Calculated properties

Formula, Symmetry, System, Theory, Remark, Γ-point LO phonon wavenumber [cm^-1], experiment
palmierite-type Ba3V2O8, -, -, r2SCANh, the highest of several in any direction, 953, -
yttrium aluminum garnet (Y3Al5O12), -, -, B3LYP, the highest of several, 845, -
berndtite (SnS2), #164, -, PBE0, the highest of several in any direction, 367, -
wolframite-type NiWO4, -, -, revPBE, the highest of several in any direction, 813, -
xenotime TbPO4, -, -, r2SCAN, the highest of several in any direction, 1179, -
rock salt TmTe, #225, 4f electrons in the valence, BLYP, "the same as its TO mode, since it is a metal in this method", 99.1, zone-centre LO phonon 146 cm⁻¹ (IR reflectivity)
Ruddlesden-Popper Sr2TiO4, -, -, r2SCANh, the highest of several in any direction, 737, -
schafarzikite (FeSb2O4), -, -, PBE+U, the highest of several in any direction, 665, -
YVO4, I41/amd, -, r2SCAN, the highest of several in any direction, 969, -
EuF2, Fm-3m, -, optB88-vdW, "the same as its TO mode, since it is a metal in this method", 177, "zone-centre LO phonon 347 cm⁻¹ (fluorite, 298 K)"
scheelite-type BaWO4, #88, -, HSE06+D3, the highest of several in any direction, 926, -
Ag2WO4, #34, -, HSE06+D3, the highest of several in any direction, 938, -
cubic SrTiO3, Pm-3m, -, RPBE, the highest of several, 703, -
wulfenite (PbMoO4), I41/a, -, r2SCAN0, the highest of several in any direction, 939, -
cubic Co3O4, -, -, PBE+D3, D3 may have made this false; the highest of several, 604, -
portlandite Ca(OH)2, -, -, r2SCAN+D4, the highest of several in any direction, 3815, -
wurtzite ZnO, P63mc, -, HSE06, the highest of several in any direction, 586, "zone-centre LO phonon 575 cm⁻¹ (wurtzite, single crystal, 298 K, A1, Raman scattering)"
NaCl-type YbTe, -, -, PBE+D3, "the same as its TO mode, since it is a metal in this method", 126, zone-centre LO phonon 145 cm⁻¹ (IR)
K2CrO4, #62, -, PBE+D3, the highest of several in any direction, 962, -
wurtzite AlN, P63mc, -, PBE, the highest of several in any direction, 882, "zone-centre LO phonon 894 cm⁻¹ (wurtzite, A1, low temperature, first-order Raman scattering)"
La2Hf2O7 pyrochlore, -, -, PBE, the highest of several, 620, -
tetragonal Na3PS4, P-421c, -, r2SCAN+rVV10, the highest of several in any direction, 563, -
1T-ZrSe2, P-3m1, -, r2SCAN0, the highest of several in any direction, 275, -
kyawthuite (BiSbO4), C2/c, -, r2SCAN+rVV10, the highest of several in any direction, 755, -